Computed values

amorphous InGaZnO4 (cooled at 270 K/ps), Ga atom (bonded to 4 O; 3.85 Å from the defect) at an O vacancy (charge +2; the missing O was bonded to 1 In, 1 Ga and 1 Zn; nearest metals Zn at 2.0 Å, In at 2.3 Å, Ga at 2.5 Å, Zn at 3.1 Å and In at 3.3 Å)
functional: DFT (r2SCAN)
remark: such values missed their lab check; a learned potential made the glass
⁷¹Ga quadrupolar coupling constant C_Q: -14.0 MHz
quadrupolar asymmetry parameter ηQ: 0.79